{"formula": "organosilicate glass (SiCOH) with CH3/Si = 2/3 (Si27C18O45H54 model)", "case": "reaction Si-O + NH3 → Si-NH2 + H-O of one molecule with one Si-O bond, at one 1.63 Å bond picked for a low product, with the attacked Si bonded to 3 O and 1 C, and the leaving O to 2 Si at an angle of 138° to the bond, in the product", "xc": "r2SCAN+rVV10", "remark": "the glass is a bond-switching model", "Bader atomic charge Q of the attacked silicon centre [e]": 3.11, "AIM charge on the departing oxygen atom [e]": -1.50, "Bader effective charge of the N atom originating from the molecule [e]": -1.60, "partial charge (Bader) on the transferred H [e]": 0.65}
{"formula": "hydrogenated amorphous silicon carbonitride (SiCN:H) with 39% H (modelled as Si36N22C28H54)", "case": "reaction Si-C + HF → Si-F + H-C of one molecule with one Si-C bond, at one 1.85 Å bond picked as typical, with the attacked Si bonded to 1 H, 1 N and 2 C, and the leaving C to 1 H and 3 Si at angles of 106°, 110° and 116° to the bond, in the product", "xc": "r2SCAN+rVV10", "remark": "the glass is a bond-switching model", "Bader atomic charge Q of the attacked silicon centre [e]": 2.92, "AIM charge on the departing carbon atom [e]": -1.38, "Bader effective charge of the F atom originating from the molecule [e]": -0.88, "partial charge (Bader) on the transferred H [e]": -0.09}